DFT results

With HSE06, we obtain for CdZn3Se3Te (space group Cm) a shortest distance from Te to its first shell of neighbours of 2.603 Å and a longest distance from Te to its first shell of neighbours of 2.741 Å.

With r2SCAN, we obtain for Cd2Hg2SeS2Te (space group Pm) a shortest distance from Te to its first shell of neighbours of 2.788 Å and a longest distance from Te to its first shell of neighbours of 2.840 Å.

Calculations on Au2Ga2Te3Se (space group C2) with r2SCAN yield a shortest distance from Te to its first shell of neighbours of 2.644 Å and a longest distance from Te to its first shell of neighbours of 2.729 Å.

Calculations on Cu2Al2SeSTe2 (space group C2) with r2SCAN yield a shortest distance from Te to its first shell of neighbours of 2.564 Å and a longest distance from Te to its first shell of neighbours of 2.599 Å.